Crystal & System & Functional & Remark & Dipolar ⁹³Nb hyperfine coupling T (A∥ = A$_{iso}$ + 2T) [MHz] \\
\hline
monoclinic hafnium oxide & aluminum incorporated on the hafnium sublattice paired with niobium incorporated on the hafnium sublattice, charge -1, spin 1/2, about C1 symmetry, nucleus: Nb with 7 O at 2.02 to 2.25 Å, part of the defect and with the most spin & HSE06 & transition-metal guests' couplings missed their lab check; the orbital term is left out, and may be large & 105 \\
GaP (gallium phosphide) & niobium incorporated on the gallium sublattice, charge +1, spin 1/2, about D2d symmetry, nucleus: Nb with 4 P at 2.42 Å, part of the defect and with the most spin & HSE06 & transition-metal guests' couplings missed their lab check; the orbital term is left out, and may be large & -71.2 \\